r²SCAN+rVV10 gives BePO3F (P2221) a volume per atom of 11.8 Å^3/atom.